Calculated properties

Crystal	Symmetry	Functional	Remark	Result	experimental value
Mg2GeSe4	Pnma	optB88-vdW	-	ΔEf -0.9 eV/atom	-
α-WB	I41/amd	LDA	-	cell parameter a 3.101 Å; cell length c 16.772 Å	a = 3.115, c = 16.93 Å (α, MoB type)
double perovskite AgTlCs2Br6	-	RPBE	-	ΔEf -1.0 eV/atom	-
WOF4	P-1, triclinic	r²SCAN+D3	D3 may have made this false	cell parameter a 4.985 Å; lattice constant b 8.556 Å; cell length c 8.578 Å; unit cell angle ∠(b, c) 112.52 deg; beta 93.97 deg; angle between the a and b axes 94.15 deg	-